Computed values

r²SCAN+rVV10 gives a freestanding (001)-oriented rutile TiO2 (P42/mnm) film 10 cation layers thick (2 by 2 cell, each surface having taken up 4 HF for every 84 Å²) (remark: not checked against measurements) a surface stress along the cell's 9.17 Å edge (positive if tensile) of -1.22 N/m, a surface stress perpendicular to the cell's 9.17 Å edge (positive if tensile) of -0.89 N/m and a magnitude of the shear surface stress along the cell's 9.17 Å edge of 0.04 N/m.